Simulation summary

Formula & Space group & Functional & Result \\
\hline
Cl$_{3}$IK$_{2}$ & R-3m & PBE & density 2.23 g/cm3; energy relative to competing phases 12 meV/atom; crystal binding energy relative to isolated atoms 2.63 eV/atom \\
BBe$_{3}$CuS$_{5}$ & C222$_{1}$ & r²SCAN & density 3.04 g/cm3; energy relative to competing phases 13 meV/atom; crystal binding energy relative to isolated atoms 4.52 eV/atom \\
BaIn$_{2}$Sn$_{2}$Yb & P-6m2 & r²SCAN & density 6.84 g/cm3; energy relative to competing phases 7 meV/atom; crystal binding energy relative to isolated atoms 3.19 eV/atom; DOS(E$_{F}$) 0.17 per eV per atom \\
K$_{2}$NaP$_{3}$Zn$_{3}$ & P-62m & rev-vdW-DF2 & density 3.11 g/cm3; energy relative to competing phases 25 meV/atom \\
I$_{5}$InSn$_{2}$ & I4/mcm & r²SCAN & density 5.27 g/cm3; energy relative to competing phases 29 meV/atom; crystal binding energy relative to isolated atoms 2.41 eV/atom \\
InLi$_{2}$Sb & Fm-3m & HSE06 & density 4.92 g/cm3 \\
Ba$_{3}$Br$_{2}$Ge & P-3m1 & r²SCAN+rVV10 & density 5.31 g/cm3; crystal binding energy relative to isolated atoms 3.86 eV/atom \\
Li$_{2}$RhSi$_{2}$ & I4$_{1}$/amd & r²SCAN & density 4.08 g/cm3; energy relative to competing phases 144 meV/atom; crystal binding energy relative to isolated atoms 4.01 eV/atom; DOS(E$_{F}$) 0.31 per eV per atom \\
La$_{2}$RuSc & Pnma & PBEsol & density 6.75 g/cm3; DOS(E$_{F}$) 0.96 per eV per atom \\
CuGeMg & P4/nmm & r²SCAN & density 5.45 g/cm3; energy relative to competing phases 7 meV/atom; crystal binding energy relative to isolated atoms 3.35 eV/atom; DOS(E$_{F}$) 0.28 per eV per atom \\
NiP$_{4}$Pt & P2$_{1}$/c & r²SCAN & density 7.15 g/cm3; energy relative to competing phases 29 meV/atom; crystal binding energy relative to isolated atoms 4.57 eV/atom \\
BaF$_{5}$La & Cm & r²SCAN & density 5.62 g/cm3; crystal binding energy relative to isolated atoms 5.84 eV/atom \\